First-principles data

monoclinic In₃SbTe₃ in Cm, no. 8 | r²SCAN+rVV10 | net moment 0.00 μB/atom
tetragonal Sc₂N in I4₁/amd, no. 141 | DFT-r2SCAN | ratio of the second-greatest to the greatest of the three principal plasma energies 0.87 | share of sunlight that a flat surface absorbs 61 % | transmittance of daylight through a film 10 nm thick 45 % | plasmonic quality −ε1/ε2 at 633 nm 0.00 | reflectance at 633 nm 33 % | contrast of the reflectance between polarisations at 633 nm 7 points
YMg2O3 in Immm | DFT-r2SCAN | energy of formation -2.76 eV/atom
sulvanite copper niobium sulfide | DFT-HSE06 | calculated least direct gap 3.12 eV
cubic iron triantimonide in Im3̄, no. 204 | DFT-r2SCAN | shear modulus 51 GPa | Young's modulus 123 GPa
cubic Ba₃ZnO in Pm3̄m, no. 221 | r²SCAN, with independent particles | film's extinction coefficient k at 193 nm 0.68 | film's refractive index n at 193 nm 1.02
orthorhombic DyCoSn in Pnma, no. 62 | DFT-r2SCAN (remark: 4f moments left out) | net moment 0.00 μB/atom
orthorhombic Ca₃FeGe₂O₈ in Pmc2₁, no. 26 | r²SCAN+U | volume 13.6 Å³/atom
hexagonal Ni₆Si₂B in P6̄2m, no. 189 | DFT-PBEsol | bulk modulus 237 GPa
tetragonal Mn₃Co₃Ga₂ in P4̄m2, no. 115 | DFT-r2SCAN | energy of formation -0.24 eV/atom
Ag2MgSiTe4 in I-4, (102) surface | r²SCAN+rVV10 | surface energy 0.46 J/m2
monoclinic Cu₂HgSiTeS₃ in Cm, no. 8 | r²SCAN+rVV10 with independent particles and HSE06's gap | spread of the onset of absorption between polarisations 0.20 eV | electronic permittivity by independent particles 8.44 | limiting solar efficiency of a film 500 nm thick 29.7 % | absorption coefficient at 589 nm 7.57 per μm
triclinic ZnCo₃Fe₈O₁₆ in P1, no. 1 | r²SCAN+U | bulk modulus 190 GPa
Mn3Pd7 in C2/m | DFT-r2SCAN | density 10.15 g/cm³ | energy above competing phases 8 meV/atom | cohesive energy 4.25 eV/atom | states at Fermi level 0.52 per eV per atom
wurtzite-stannite Cu₂CdSiS₄, temperature: 300, bands: hse06, carriers: holes, doping: 19 | perturbation theory (r²SCAN) | electronic permittivity, as AMSET was given it 6.7
PbSi3Te4 in R3m | r²SCAN+rVV10 | bulk modulus 32 GPa